Q: What does r2SCAN give for SrZrPd2 (P4/mmm, no. 123) (-1.5% biaxial strain in the (001) plane, other dimensions held) (remark: without LO-TO splitting)?
A: The top zone-centre optical mode is 183 1/cm.

Task: estimate the rVV10 result for SnSH2 (Cm, no. 8) (on the lattice of GeSH2) (remark: without LO-TO splitting).
Answer: top zone-centre optical mode 4241 1/cm

Task: estimate the PET-OMAD-S (machine-learned potential) result for Pd3In (Pm-3m) (remark: without LO-TO splitting).
Answer: top zone-centre optical mode 201 1/cm

Q: What does PBEsol give for NbAuAl (P-6m2, no. 187) (remark: without LO-TO splitting)?
A: The top zone-centre optical mode is 344 1/cm.